Task: estimate the PBEsol result for copper on the nickel site in NiGe (space group P4/nmm) (1 out of 16).
Answer: ΔE_sub 1.04 eV

Task: estimate the HSE06 result for aluminum on the tin site in A15 Mo3Sn (space group Pm-3n) (1 out of 8).
Answer: ΔE_sub -1.28 eV

Q: What does SevenNet-l3i5 (machine-learned potential) give for lead on the copper site in BaCu2GeSe4 (space group P3_121) (1 out of 6)?
A: The ΔE_sub is 0.08 eV.

Task: estimate the MS-B86bl result for tin on the bismuth site in NaMnBi (space group P4/nmm) (1 out of 8) (remark: doubtful: it includes the strain energy of another functional's geometry).
Answer: ΔE_sub 0.68 eV

Q: What does SevenNet-0+D3(BJ) (machine-learned potential) give for Si substituting for B in CuBSSe (space group I212121) (1 in 10)?
A: The ΔE_sub is -0.11 eV.

Task: estimate the HSE06 result for tin on the gallium site (site 1 of 4) in In2Ga4As5Sb (space group Pm) (1 out of 8) (remark: doubtful: it includes the strain energy of another functional's geometry).
Answer: ΔE_sub 1.21 eV

Q: What does optB88-vdW give for cadmium on the tin site in RhSn2 (space group I4/mcm) (1 out of 16) (remark: doubtful: it includes the strain energy of another functional's geometry)?
A: The ΔE_sub is -0.04 eV.

Q: What does AM05 give for lead on the indium site (site 1 of 3) in In5Al2As7 (space group I-4m2) (1 out of 10) (remark: doubtful: it includes the strain energy of another functional's geometry)?
A: The ΔE_sub is 1.09 eV.

Task: estimate the HSE06 result for strontium on the lanthanum site in Mg2LaAg (space group F-43m) (1 out of 8).
Answer: ΔE_sub 0.92 eV

Task: estimate the rev-vdW-DF2 result for gallium on the indium site in Pt4Pd5In4 (space group P-1) (1 out of 8) (remark: doubtful: it includes the strain energy of another functional's geometry).
Answer: ΔE_sub -0.17 eV

Task: estimate the PET-OMat-S (machine-learned potential) result for Cd substituting for In (12-fold site) in LaMnIn5 (space group P4/mmm) (1 in 20).
Answer: ΔE_sub 0.21 eV

Task: estimate the HSE06 result for arsenic on the oxygen site in LaYO3 (space group P-6m2) (1 out of 18).
Answer: ΔE_sub 6.93 eV